BaAl2Se2S2 (space group Cccm); HSE06; computed VBM–CBM gap 4.33 eV
RbCrP2Se4S3 (space group C2); r2SCAN+rVV10; computed VBM–CBM gap 1.95 eV
Sr2MgPtO6 (space group Fm-3m); r²SCAN; computed VBM–CBM gap 0.00 eV
La6C2NCl3 (space group C2/m); HSE06; computed VBM–CBM gap 0.00 eV
Pd3RhTe2 (space group Ibam); HSE06; computed VBM–CBM gap 0.00 eV
Fr2KPuBr6 (space group Fm-3m); HSE06; computed VBM–CBM gap 3.54 eV
CaFe4O6 (space group Cmcm); HSE06; computed VBM–CBM gap 1.47 eV
LuSeF (space group Pnma); r²SCAN; computed VBM–CBM gap 3.34 eV